compound; space group; system; theory; result
TiNbWAl intermetallic; P4mm, #99; (110) slab, 4.6 Å film; PBEsol+DMFT; "largest long-lived d-shell local moment in the paramagnetic state 0.174 μ_B; largest instantaneous d-electron local moment 1.761 μ_B; effective mass enhancement 1.101"
Ni5As (nickel arsenide); C2/m, #12; -; PBEsol+DMFT; "largest long-lived d-shell local moment in the paramagnetic state 0.209 μ_B; largest instantaneous d-electron local moment 1.023 μ_B; effective mass enhancement 1.730"
V6GeAs; Pm-3; -; PBEsol+DMFT; "largest long-lived d-shell local moment in the paramagnetic state 0.220 μ_B; largest instantaneous d-electron local moment 1.872 μ_B; effective mass enhancement 1.290"
CaYNi2As2 (calcium yttrium nickel arsenide); P-3m1, #164; substitutional antimony on the arsenic site (SbAs), 12.5% Sb; PBEsol+DMFT; "largest long-lived d-shell local moment in the paramagnetic state 0.074 μ_B; largest instantaneous d-electron local moment 0.955 μ_B"
Rh7Ni intermetallic; Immm, #71; -; PBEsol+DMFT; "largest long-lived d-shell local moment in the paramagnetic state 0.352 μ_B; largest instantaneous d-electron local moment 1.338 μ_B; effective mass enhancement 1.410"
ordered TiMnCoGa0.5Al0.5; P-4m2, #115; -; PBEsol+DMFT; "largest long-lived d-shell local moment in the paramagnetic state 1.647 μ_B; largest instantaneous d-electron local moment 2.411 μ_B"
2H-molybdenum(IV) selenide; P6_3/mmc, #194; -; PBEsol+DMFT; "largest long-lived d-shell local moment in the paramagnetic state 0.000 μ_B; largest instantaneous d-electron local moment 1.755 μ_B"
Cu3AlS4; I-42m; neutral Cu vacancy (site 2 of 2), 40-atom cell; PBEsol+DMFT; "largest long-lived d-shell local moment in the paramagnetic state 0.042 μ_B; largest instantaneous d-electron local moment 0.515 μ_B"
ordered Na0.5Li0.5RuO3; C2, #5; -; PBEsol+DMFT; "largest long-lived d-shell local moment in the paramagnetic state 0.381 μ_B; largest instantaneous d-electron local moment 1.722 μ_B; effective mass enhancement 1.390"
Ni6Sb (nickel antimonide); P4/mmm, #123; neutral antisite nickel on the antimony sublattice (NiSb), 28-atom cell; PBEsol+DMFT; "largest long-lived d-shell local moment in the paramagnetic state 0.743 μ_B; largest instantaneous d-electron local moment 1.066 μ_B"
copper(II) aluminate spinel; -; neutral vacancy on the copper sublattice (VCu), 28-atom cell; PBEsol+DMFT; "largest long-lived d-shell local moment in the paramagnetic state 0.930 μ_B; largest instantaneous d-electron local moment 0.967 μ_B"
VSn2Pt2Se10 (vanadium tin platinum selenide); P-3m1, #164; -; PBEsol+DMFT; "largest long-lived d-shell local moment in the paramagnetic state 1.630 μ_B; largest instantaneous d-electron local moment 2.241 μ_B"